{"compound": "SnGe4Te5", "space_group": "Cm", "system": "(001) in-plane biaxial strain of -1.2%", "method": "PBE", "mean electron mass [electron masses]": 0.22}
{"compound": "Nb3Zr2N5", "space_group": "I4/mmm", "method": "PBEsol", "lattice constant a [Å]": 3.148, "lattice constant c [Å]": 22.23, "density [g/cm³]": 8.009, "mean distance to the nearest neighbour [Å]": 2.187}